DFT results

At the DFT-r2SCAN level, orthorhombic InSnF5 (#71) shows a formation enthalpy of -2.44 eV atom⁻¹.
At the r2SCAN+SOC level, monoclinic Ag6Al (#12) (remark: doubtful: it includes the strain energy of another functional's geometry) shows a formation enthalpy of -0.02 eV atom⁻¹.
According to DFT-PBEsol, rhombohedral SrNiGe2 (#166) has a formation enthalpy of -0.56 eV atom⁻¹.
According to SCAN+rVV10, hexagonal ordered Ba0.5Ca0.5Se (#194) has a mean atomic volume of 30.5 Å3/atom.
At the r2SCAN+D3(BJ) level, Sn2Pt2S4Te3Se (Cm) shows a formation enthalpy of -0.45 eV atom⁻¹.
According to DFT-PBEsol, tetragonal MgGa2Te4 (#111) has a lowest zone-center optical phonon frequency (negative if imaginary) of 49.90 cm⁻¹.
According to rVV10, triclinic C2INO (#2) has a theoretical Eg^dir of 1.733 eV.
At the OFR2 level, rhombohedral PtNiGe2Si2 (#166) (remark: doubtful: it includes the strain energy of another functional's geometry) shows a formation enthalpy of -0.26 eV atom⁻¹.
Experimentally, SrTiO3 (Pm-3m) has a refractive index of 2.49 (average index, visible). Experimentally, SrTiO3 (perovskite, Pm-3m) has an electronic permittivity of 5.2. Experimentally, SrTiO3 (phase not stated) has a size of the birefringence of 0.0024 (single crystal, fully 18O-substituted, approximate low-temperature maximum, under 1.40 kV/cm along [110], rotating analyzer). At the DFT-r2SCAN level, rhombohedral SrTiO3 (#167) shows an average electronic part of the relative permittivity of 5.646, an orientationally averaged refractive index in the long-wavelength limit of 2.376 and a refractive index difference ne − no of -0.004.
According to DFT-HSE06, cubic PdAgZn2 (#225) has a formation enthalpy of -0.39 eV atom⁻¹.
According to PET-OMAD-S (machine-learned potential), AgBaAs (P-6m2) has a formation enthalpy of -0.75 eV atom⁻¹.
According to DFT (LDA), In2CdF4 (I4/mmm) (+1.2% biaxial strain in the (001) plane) (remark: without LO-TO splitting) has a highest phonon wavenumber at q = 0 (without LO–TO splitting) of 375 cm⁻¹.
At the DFT-PBEsol level, tetragonal TaRh2Al (#123) shows a compression modulus of 238 GPa.
According to DFT-r2SCAN, InAl2BSb4 (P3m1) has a density of electronic states g(E) within roughly 0.2 eV on either side of the Fermi level of 0.066 states/eV per atom.
According to SevenNet-l3i5 (machine-learned potential), WC-type NbN (+1.5% shear, axes [11-20] and [1-100]) (remark: without LO-TO splitting) has a highest phonon wavenumber at q = 0 (without LO–TO splitting) of 540 cm⁻¹.
Measurements on Sc2Se3 (Fddd) find a band gap of 2.13 eV. According to evGW0@r2SCAN, monoclinic Sc2Se3 (#15) has a theoretical electronic band gap of 1.90 eV.
According to evGW0@r2SCAN, tetragonal SiS2 (#122) (under biaxial strain of +0.8% in the (001) plane) has a theoretical Eg^dir of 4.974 eV.
According to OFR2, rhombohedral ordered Cd0.2Zn0.8Se0.2Te0.8 (#160) (remark: doubtful: it includes the strain energy of another functional's geometry) has a formation enthalpy of -0.50 eV atom⁻¹.
According to PET-OMat-S (machine-learned potential), monoclinic ordered Nb2CSe0.5S0.5Te (#8) (remark: doubtful: it includes the strain energy of another functional's geometry) has a formation enthalpy of -0.67 eV atom⁻¹.
At the WC level, TaNb2Bi3 (I41md) (remark: doubtful: it includes the strain energy of another functional's geometry) shows a formation enthalpy of 0.33 eV atom⁻¹.
According to DFT-r2SCAN, Mg2HfO4 (C2/m) has a mean atomic volume of 12.6 Å3/atom.
According to vdW-DF, tetragonal TaRuCu2 (#139) has a mean atomic volume of 14.5 Å3/atom.
According to DFT-r2SCAN, trigonal KGeO6I (#149) (uniaxially strained by +1.2% along [1-100]) has an E(ε) − E(0) of 1.024 meV/atom and a uniaxial tensile stress (negative in compression) of 1.865 GPa.
According to DFT-r2SCAN, tetragonal ordered AgIn0.5Ga0.5S2 (#82) has a formation enthalpy of -0.62 eV atom⁻¹.